Simulation summary

Formula & System & Theory & Result \\
\hline
the product complex of the gas-phase silylation Ru(CH3)Cp(CO)2 + SiH4 → Ru(SiH3)(CH3)(CO)2 + CpH & singlet & ωB97X-D3(BJ) & length of the Ru–C bond that is cleaved in the reaction 2.16 Å; Mayer bond order of the Ru–C bond broken in the reaction 2.19; length of the H–Si bond that is cleaved in the reaction 5.42 Å; Mayer bond order of the H–Si bond broken in the reaction 0.00; ruthenium–silicon distance for the bond that the reaction forms 2.43 Å; MBO of the Ru–Si bond that forms in the reaction 0.77 \\
intermediate of the gas-phase reaction RuCp2 + SiF(OSiH3)3 → RuCpF + Si(OSiH3)3(cyclo[CHCHCHCHCH]) & singlet, with both the old and the new bonds; second reactant: a molecular model of a fluoride; surface modeled: silica & ωB97X-D3(BJ) & length of the Ru–C bond that is cleaved in the reaction 2.16 Å; Mayer bond order of the Ru–C bond broken in the reaction 2.21; length of the Si–F bond that is cleaved in the reaction 1.84 Å; Mayer bond order of the Si–F bond broken in the reaction 0.61; ruthenium–fluorine distance for the bond that the reaction forms 2.10 Å; MBO of the Ru–F bond that forms in the reaction 0.32 \\